{"formula": "MoCl5* → MoCl4* + Cl* on Mo(321) with 7.2 × 10¹⁴ Cl atoms/cm² present beforehand", "case": "1.11 nm² cell", "xc": "RPBE//rev-vdW-DF2", "remark": "the barrier may be too high, as the path starts above the reactants' lowest state; the layer rearranges into a higher form than its reference, and a lower one may exist; any barrier to entering the layer is left out; no saddle was found on the path", "apparent barrier along the proposed path, referenced to the gas-phase reactant [eV]": 0.92}